Calculations on the reaction SiH3* + H* → SiH2* + H2(g) (elimination from an adsorbed fragment; the group's H leaves with the other site's H, and its Si atom bonds to that site) at neighbouring atoms of two dimers in one row (Ge-SiH3 and Ge-H) on otherwise H-terminated Si(001)-(2×1) (2.36 nm² cell) with transition-state theory on HSE06-D3(BJ)//r²SCAN+rVV10 (remark: not checked against measurements) yield a log10 of the rate constant in s⁻¹ at 400 °C of -3.4, a log10 of the rate constant in s⁻¹ at 600 °C of 0.9, a log10 of the rate constant in s⁻¹ at 800 °C of 3.5 and a log10 of the rate constant in s⁻¹ at 1000 °C of 5.4.

With transition-state theory on r²SCAN+rVV10, we obtain for the reaction GeCl2(g) + H* → GeHCl2* (insertion in a surface bond) at a surface Si atom on H-covered Si(110) (1.25 nm² cell) (remark: not checked against measurements) a log10(k/s⁻¹) from the adsorbed state at 800 °C of 6.6 and a log10(k/s⁻¹) from the adsorbed state at 1000 °C of 7.5.

With transition-state theory on rev-vdW-DF2//r²SCAN+rVV10, we obtain for the reaction O-GaMe2* + H2O + H2O → O-GaMe(OH)* + CH4 + H2O (co-reactant's ligand exchange; following O-H* + GaMe3 → O-GaMe2* + CH4; the grafted Ga is bonded to one O and one OH of the surface) on SiO₂(101) surface (α-cristobalite) bearing 4.9 OH/nm² as single silanols (1.63 nm² cell) (remark: r2SCAN+rVV10 missed its lab check on barriers) a log10(k/s⁻¹) from the adsorbed state at 100 °C of -1.3, a log10(k/s⁻¹) from the adsorbed state at 200 °C of 1.6, a log10(k/s⁻¹) from the adsorbed state at 300 °C of 3.5 and a log10(k/s⁻¹) from the adsorbed state at 400 °C of 4.9.

Calculations on the reaction N-SiH2(NEt2)* + NH2 → N-SiH(NEt2)* + NH3 (hydrogen abstraction by a radical; following N-H* + SiH2(NEt2)2 → N-SiH2(NEt2)* + HNEt2; the grafted Si is bonded to one NH of the surface) on (0001) surface of β-Si₃N₄ covered with NH₂ (6.0 nm⁻²) and NH (6.0 nm⁻²) (1.50 nm² cell) with transition-state theory on HSE06-D3(BJ)//r²SCAN+rVV10 with a ωB97M-V cluster correction (remark: not checked against measurements) yield a log10(k/s⁻¹) from the adsorbed state at 300 °C of 10.3 and a log10(k/s⁻¹) from the adsorbed state at 400 °C of 10.5.